Calculated properties

binary-encounter-Bethe (BEB) theory on Hartree-Fock orbitals with an ωB97M-V threshold run on gaseous HOCH2CH2OH, name: ethylene glycol finished: peak electron-impact TICS = 8.48 Å²
binary-encounter-Bethe (BEB) theory on Hartree-Fock orbitals with an ωB97M-V threshold run on gaseous SiH2(NMe3), name: dihydrido(trimethylamine)silicon (remark: not checked against measurements) finished: peak electron-impact TICS = 15.1 Å², E(σ_max) for electron-impact ionization = 66 eV
binary-encounter-Bethe (BEB) theory on Hartree-Fock orbitals with an ωB97M-V threshold run on gaseous 1,4-C6H4(NH2)2, name: 1,4-diaminobenzene finished: peak electron-impact TICS = 17.4 Å²
binary-encounter-Bethe (BEB) theory on Hartree-Fock orbitals with an ωB97M-V threshold run on gaseous AlH(iPr), name: hydrido(isopropyl)aluminium (remark: not checked against measurements) finished: peak electron-impact TICS = 12.3 Å², E(σ_max) for electron-impact ionization = 64 eV
binary-encounter-Bethe (BEB) theory on Hartree-Fock orbitals with an ωB97M-V threshold run on gaseous AsH(tBu), name: (tert-butyl)hydridoarsenic (remark: not checked against measurements) finished: peak electron-impact TICS = 15.0 Å², E(σ_max) for electron-impact ionization = 68 eV
binary-encounter-Bethe (BEB) theory on Hartree-Fock orbitals with an ωB97M-V threshold run on gaseous V(NEtMe), name: (ethylmethylamido)vanadium (remark: not checked against measurements; Hartree-Fock's electronic state may differ from DFT's) finished: peak electron-impact TICS = 14.7 Å², E(σ_max) for electron-impact ionization = 71 eV
binary-encounter-Bethe (BEB) theory on Hartree-Fock orbitals with an ωB97M-V threshold run on gaseous GaCpMe, name: (cyclopentadienyl)(methyl)gallium (remark: not checked against measurements) finished: peak electron-impact TICS = 17.3 Å², E(σ_max) for electron-impact ionization = 71 eV
binary-encounter-Bethe (BEB) theory on Hartree-Fock orbitals with an ωB97M-V threshold run on gaseous TaPhF4, name: tetrafluoro(phenyl)tantalum (remark: not checked against measurements; Hartree-Fock's electronic state may differ from DFT's) finished: peak electron-impact TICS = 18.1 Å², E(σ_max) for electron-impact ionization = 92 eV
binary-encounter-Bethe (BEB) theory on Hartree-Fock orbitals with an ωB97M-V threshold run on gaseous (SiMe2OMe)2O, name: 1,3-dimethoxytetramethyldisiloxane finished: peak electron-impact TICS = 26.1 Å²
binary-encounter-Bethe (BEB) theory on Hartree-Fock orbitals with an ωB97M-V threshold run on gaseous FeCpMe(CO), name: carbonyl(cyclopentadienyl)(methyl)iron (remark: not checked against measurements; Hartree-Fock's electronic state may differ from DFT's) finished: peak electron-impact TICS = 18.8 Å², E(σ_max) for electron-impact ionization = 82 eV
binary-encounter-Bethe (BEB) theory on Hartree-Fock orbitals with an ωB97M-V threshold run on gaseous IrCl2Br2, name: dibromodichloroiridium (remark: not checked against measurements; its ionization threshold is unsure; Hartree-Fock's electronic state may differ from DFT's; a ground state's spin is unsure) finished: peak electron-impact TICS = 17.7 Å², E(σ_max) for electron-impact ionization = 71 eV
binary-encounter-Bethe (BEB) theory on Hartree-Fock orbitals with an ωB97M-V threshold run on gaseous Ni(CNMe), name: (methyl isocyanide)nickel (remark: not checked against measurements; its ionization threshold is unsure; Hartree-Fock's electronic state may differ from DFT's) finished: peak electron-impact TICS = 9.04 Å², E(σ_max) for electron-impact ionization = 94 eV
binary-encounter-Bethe (BEB) theory on Hartree-Fock orbitals with an ωB97M-V threshold run on gaseous TiF4(CO), name: carbonyltetrafluorotitanium (remark: not checked against measurements; its ionization threshold is unsure; Hartree-Fock's electronic state may differ from DFT's) finished: peak electron-impact TICS = 8.65 Å², E(σ_max) for electron-impact ionization = 121 eV
binary-encounter-Bethe (BEB) theory on Hartree-Fock orbitals with an ωB97M-V threshold run on gaseous ZrI4, name: zirconium tetraiodide (remark: not checked against measurements; Hartree-Fock's electronic state may differ from DFT's) finished: peak electron-impact TICS = 24.3 Å², E(σ_max) for electron-impact ionization = 55 eV
binary-encounter-Bethe (BEB) theory on Hartree-Fock orbitals with an ωB97M-V threshold run on gaseous Te(SiH3)Cl, name: chloro(silyl)tellurium (remark: not checked against measurements) finished: peak electron-impact TICS = 12.6 Å², E(σ_max) for electron-impact ionization = 59 eV
binary-encounter-Bethe (BEB) theory on Hartree-Fock orbitals with an ωB97M-V threshold run on gaseous ZrCl2(OiPr), name: dichloro(isopropoxo)zirconium (remark: not checked against measurements; Hartree-Fock's electronic state may differ from DFT's) finished: peak electron-impact TICS = 19.2 Å², E(σ_max) for electron-impact ionization = 76 eV
binary-encounter-Bethe (BEB) theory on Hartree-Fock orbitals with an ωB97M-V threshold run on gaseous SeO, name: selenium monoxide (remark: not checked against measurements) finished: peak electron-impact TICS = 5.03 Å², E(σ_max) for electron-impact ionization = 74 eV
binary-encounter-Bethe (BEB) theory on Hartree-Fock orbitals with an ωB97M-V threshold run on gaseous MoF2(NH2), name: amidodifluoromolybdenum (remark: not checked against measurements; Hartree-Fock's electronic state may differ from DFT's) finished: peak electron-impact TICS = 8.54 Å², E(σ_max) for electron-impact ionization = 97 eV
binary-encounter-Bethe (BEB) theory on Hartree-Fock orbitals with an ωB97M-V threshold run on gaseous Ir(C5Me5)(CO)2, name: dicarbonyl(pentamethylcyclopentadienyl)iridium (remark: not checked against measurements; Hartree-Fock's electronic state may differ from DFT's) finished: peak electron-impact TICS = 33.3 Å², E(σ_max) for electron-impact ionization = 80 eV
binary-encounter-Bethe (BEB) theory on Hartree-Fock orbitals with an ωB97M-V threshold run on gaseous GeS2, name: germanium disulfide finished: peak electron-impact TICS = 10.4 Å²
binary-encounter-Bethe (BEB) theory on Hartree-Fock orbitals with an ωB97M-V threshold run on gaseous tBuCOOH, name: pivalic acid finished: peak electron-impact TICS = 14.5 Å²
binary-encounter-Bethe (BEB) theory on Hartree-Fock orbitals with an ωB97M-V threshold run on gaseous RhMe(CO)2, name: dicarbonyl(methyl)rhodium (remark: not checked against measurements; Hartree-Fock's electronic state may differ from DFT's) finished: peak electron-impact TICS = 13.7 Å², E(σ_max) for electron-impact ionization = 86 eV
binary-encounter-Bethe (BEB) theory on Hartree-Fock orbitals with an ωB97M-V threshold run on gaseous TaF(OH), name: fluoro(hydroxo)tantalum (remark: not checked against measurements; Hartree-Fock's electronic state may differ from DFT's; a ground state's spin is unsure) finished: peak electron-impact TICS = 7.81 Å², E(σ_max) for electron-impact ionization = 80 eV
binary-encounter-Bethe (BEB) theory on Hartree-Fock orbitals with an ωB97M-V threshold run on gaseous Si(SiMe3)Cl2, name: dichloro(trimethylsilyl)silicon (remark: not checked against measurements) finished: peak electron-impact TICS = 21.0 Å², E(σ_max) for electron-impact ionization = 68 eV
binary-encounter-Bethe (BEB) theory on Hartree-Fock orbitals with an ωB97M-V threshold run on gaseous CF3O, name: trifluoromethoxy radical finished: peak electron-impact TICS = 5.25 Å²
binary-encounter-Bethe (BEB) theory on Hartree-Fock orbitals with an ωB97M-V threshold run on gaseous As(NH2)3, name: triaminoarsine (remark: not checked against measurements) finished: peak electron-impact TICS = 11.2 Å², E(σ_max) for electron-impact ionization = 74 eV
binary-encounter-Bethe (BEB) theory on Hartree-Fock orbitals with an ωB97M-V threshold run on gaseous SiBr3I, name: tribromoiodosilane (remark: not checked against measurements) finished: peak electron-impact TICS = 19.1 Å², E(σ_max) for electron-impact ionization = 60 eV
binary-encounter-Bethe (BEB) theory on Hartree-Fock orbitals with an ωB97M-V threshold run on gaseous ZnCl(OAc), name: (acetato)chlorozinc (remark: not checked against measurements) finished: peak electron-impact TICS = 12.2 Å², E(σ_max) for electron-impact ionization = 87 eV
binary-encounter-Bethe (BEB) theory on Hartree-Fock orbitals with an ωB97M-V threshold run on gaseous SiF4(py), name: tetrafluoro(pyridine)silicon (remark: not checked against measurements) finished: peak electron-impact TICS = 16.1 Å², E(σ_max) for electron-impact ionization = 98 eV
binary-encounter-Bethe (BEB) theory on Hartree-Fock orbitals with an ωB97M-V threshold run on gaseous [ZnF2]2, name: zinc difluoride dimer (remark: not checked against measurements; its ionization threshold is unsure) finished: peak electron-impact TICS = 9.01 Å², E(σ_max) for electron-impact ionization = 133 eV
binary-encounter-Bethe (BEB) theory on Hartree-Fock orbitals with an ωB97M-V threshold run on gaseous InS, name: indium monosulfide (remark: not checked against measurements) finished: peak electron-impact TICS = 8.79 Å², E(σ_max) for electron-impact ionization = 58 eV
binary-encounter-Bethe (BEB) theory on Hartree-Fock orbitals with an ωB97M-V threshold run on gaseous InMe2(iBu), name: isobutyldimethylindium (remark: not checked against measurements) finished: peak electron-impact TICS = 21.0 Å², E(σ_max) for electron-impact ionization = 74 eV